r2SCAN gives neutral Va_{Al} (site 2 of 2) in InAl₂GaO₆ [No. 146] (supercell size: 40 atoms) a total magnetic moment per cell of 3 Bohr magnetons and a maximum local spin moment of 0.503 Bohr magnetons.
HSE06 gives Hg_{In} in Sc₂InN₃ [No. 164] (in-plane biaxial strain of +3%, (0001) orientation (pseudocubic {111}), 1-in-4 substitution) (remark: doubtful) a total magnetic moment per cell of 0.500 Bohr magnetons and a maximum local spin moment of 0.057 Bohr magnetons.
PBE+U gives F_{O} (site 3 of 3) in KLaTi₂O₆ [No. 38] (substituted fraction x = 1/18) (remark: doubtful) a total magnetic moment per cell of 0.000 Bohr magnetons and a maximum local spin moment of 0.000 Bohr magnetons.
mBJ gives a neutral Mg vacancy in h-MgO [P63/mmc] (32-atom cell) a total magnetic moment per cell of 2 Bohr magnetons and a maximum local spin moment of 0.562 Bohr magnetons.
PBE+D3(BJ) predicts that Bi_{Se} in β-gallium monoselenide (6.25% Bi substitution) (remark: doubtful) has a total magnetic moment per cell of 0.422 Bohr magnetons and a maximum local spin moment of 0.071 Bohr magnetons.
HSE06 predicts that As_{S} in HfSnSSe₃ [No. 156] (substituted fraction x = 1/4) (remark: doubtful) has a total magnetic moment per cell of 0.995 Bohr magnetons.
PBEsol predicts that neutral Va_{Sb} in barium metaantimonate (BaSb₂O₆) [No. 162] (supercell size: 27 atoms) has a total magnetic moment per cell of 5 Bohr magnetons and a maximum local spin moment of 0.574 Bohr magnetons.
PBEsol predicts that In substituting for Sn in SnSiO4 [P-421m] (1 in 4) (remark: doubtful) has a total magnetic moment per cell of 0.246 Bohr magnetons and a maximum local spin moment of 0.035 Bohr magnetons.
PBE+D3(BJ) predicts that a substitutional Ir impurity at the Bi site in bismuth pentafluoride [I4/m] (1 in every 4 substituted) (remark: doubtful: the moment doesn't fit the electron count, so bands are partly filled on this k-mesh) has a total magnetic moment per cell of 2.657 Bohr magnetons and a maximum local spin moment of 1.401 Bohr magnetons.
r2SCAN predicts that Al_{Zn} (next to 4 Se) in Mg₂Zn₂SSe₃ [No. 156] (12.5% Al substitution) (remark: doubtful: the moment doesn't fit the electron count, so bands are partly filled on this k-mesh) has a total magnetic moment per cell of 0.558 Bohr magnetons and a maximum local spin moment of 0.045 Bohr magnetons.
PBE predicts that neutral Va_{Cl} (5-fold site) in Suzuki phase Na₆MnCl₈ (supercell size: 30 atoms) has a total magnetic moment per cell of 9 Bohr magnetons and a maximum local spin moment of 4.588 Bohr magnetons.
r2SCAN gives In_{Pb} (next to 4 S and 2 Te) in Pb₆S₃SeTe₂ [No. 10] (substituted fraction x = 1/12) (remark: doubtful: the moment doesn't fit the electron count, so bands are partly filled on this k-mesh) a total magnetic moment per cell of 0.539 Bohr magnetons and a maximum local spin moment of 0.112 Bohr magnetons.
AM05 gives O_{N} (site 5 of 8) in ordered Si₀.₅Ge₂.₅N₄ [No. 6] (substituted fraction x = 1/16) (remark: doubtful) a total magnetic moment per cell of 0.092 Bohr magnetons and a maximum local spin moment of 0.009 Bohr magnetons.
AM05 gives C substituting for N (next to 3 Si) in Ge3Si3N8 [P-6] (1 in 16) a total magnetic moment per cell of 0.999 Bohr magnetons and a maximum local spin moment of 0.352 Bohr magnetons.
LDA gives Sc_{Hf} in 1T-hafnium(IV) sulfide [No. 164] ((0001)-oriented, in-plane biaxial strain of +3%, 1 of 9 sites doped) (remark: doubtful: the moment doesn't fit the electron count, so bands are partly filled on this k-mesh) a total magnetic moment per cell of 0.607 Bohr magnetons and a maximum local spin moment of 0.023 Bohr magnetons.
PBEsol gives Sn_{P} in ferroelectric caesium dihydrogen phosphate (25% Sn substitution) a total magnetic moment per cell of 1 Bohr magnetons and a maximum local spin moment of 0.140 Bohr magnetons.
PBE gives Al_{Ge} in hafnium germanate (HfGeO₄) [No. 88] (substituted fraction x = 1/4) a total magnetic moment per cell of 1 Bohr magnetons and a maximum local spin moment of 0.104 Bohr magnetons.
PBE predicts that neutral Va_{O} in calcium chromate(VI) (CaCrO₄) [No. 141] (supercell size: 36 atoms) has a total magnetic moment per cell of 1.938 Bohr magnetons.
HSE06+D3(BJ) predicts that neutral Va_{Hg} in β-mercury(II) sulfide [No. 216] (supercell size: 32 atoms) has a total magnetic moment per cell of 2.003 Bohr magnetons and a maximum local spin moment of 0.113 Bohr magnetons.
PBE+D3(BJ) predicts that Sb_{S} in Cs₂Na₂TeS [No. 99] (substituted fraction x = 1/4) has a total magnetic moment per cell of 0.999 Bohr magnetons and a maximum local spin moment of 0.265 Bohr magnetons.
PBE gives neutral Va_{Si} (site 2 of 4) in ordered Sn₀.₂Si₀.₈C [No. 156] (supercell size: 30 atoms) (remark: doubtful: the moment doesn't fit the electron count, so bands are partly filled on this k-mesh) a total magnetic moment per cell of 1.501 Bohr magnetons and a maximum local spin moment of 0.281 Bohr magnetons.
PBEsol gives Te_{P} (site 4 of 6) in ordered AlP₀.₇₅As₀.₂₅ [No. 160] (16.7% Te substitution) (remark: doubtful) a total magnetic moment per cell of 0.462 Bohr magnetons and a maximum local spin moment of 0.037 Bohr magnetons.
PBEsol gives Ti_{In} (site 2 of 2) in In₂GaAlN₄ [No. 82] (substituted fraction x = 1/8) (remark: doubtful) a total magnetic moment per cell of 0.182 Bohr magnetons and a maximum local spin moment of 0.149 Bohr magnetons.
LDA predicts that B_{Ge} (site 3 of 4) in ordered GeS₀.₂₅Se₀.₇₅ [No. 6] (substituted fraction x = 1/16) has a total magnetic moment per cell of 0.905 Bohr magnetons and a maximum local spin moment of 0.092 Bohr magnetons.
PBE+D3(BJ) predicts that Cd substituting for Ga in In3GaSe2S2 [P3m1] (under -3% of biaxial strain in the (0001) plane, 1 in 4) (remark: doubtful: the moment doesn't fit the electron count, so bands are partly filled on this k-mesh) has a total magnetic moment per cell of 0.555 Bohr magnetons and a maximum local spin moment of 0.029 Bohr magnetons.
PW91 predicts that neutral Va_{Ti} (site 2 of 2) in HfZrTi₂O₈ [No. 119] (supercell size: 36 atoms) has a total magnetic moment per cell of 4 Bohr magnetons and a maximum local spin moment of 0.724 Bohr magnetons.
PBEsol predicts that Bi_{Pb} in lead zirconate titanate 50/50 (Pb₂ZrTiO₆) [No. 99] (substituted fraction x = 1/6) (remark: doubtful) has a total magnetic moment per cell of 0.239 Bohr magnetons and a maximum local spin moment of 0.052 Bohr magnetons.
PBE gives a neutral O vacancy (site 2 of 4) in HfZr2TiO8 [Cmm2] (24-atom cell) (remark: doubtful: the moment doesn't fit the electron count, so bands are partly filled on this k-mesh) a total magnetic moment per cell of 0.513 Bohr magnetons and a maximum local spin moment of 0.191 Bohr magnetons.
r2SCAN gives N_{O} (site 2 of 10) in Ta₃VO₁₀ [No. 6] (5% N substitution) a total magnetic moment per cell of 1 Bohr magnetons.
r2SCAN predicts that Cl substituting for O (4-fold site) in Li2GeO3 [Cmc21] (1 in 18) has a total magnetic moment per cell of 1 Bohr magnetons and a maximum local spin moment of 0.152 Bohr magnetons.
PBEsol predicts that Sn substituting for P in β-CrPO4 [Cmcm] (16.7% Sn) (remark: not the ground state) has a total magnetic moment per cell of 17 Bohr magnetons and a maximum local spin moment of 2.750 Bohr magnetons.
rev-vdW-DF2 gives Sn substituting for V in SbVSe4 [P-6m2] (under +2% of biaxial strain in the (0001) plane (on the ordered crystal's own axes), 1 in 4) (remark: doubtful) a total magnetic moment per cell of 3.36 Bohr magnetons.